Computed values

Ti2RhN(11-20) surface in R-3m, d_slab = 7.3 Å / HISS / WF 3.4 eV
KAg2 in P63/mmc / r2SCAN+D3(BJ)-ATM / average DOS within approximately ±0.4 eV of the Fermi level 0.259 states/eV per atom
theta-CuGa2(001) surface in P4/mmm, d_slab = 5.8 Å / DFT-PBEsol / specific surface energy 1.0 J m⁻²
AcFI2, sheet / DFT-HSE06 / electron affinity χ 2.9 eV
CaP4(010) surface in P21/c, d_slab = 5.2 Å / DFT-r2SCAN / specific surface energy 0.7 J m⁻²
Ga6Te3SeS2 in Cm, two-dimensional crystal, 2-layer-thick film / HSE12s / calculated minimum direct band gap 2.242 eV
TiVO4 in C2/m / PET-OMat-S (machine-learned potential) / lowest zone-centre optic mode frequency (negative when imaginary) 113.8 cm⁻¹
lanthanum yttrium oxide (LaYO3) in P-6m2, Zr substitutional on La, substitution level 1/6 / PET-MAD-S 1.6 (machine-learned potential) / energy of substitution 0.4 eV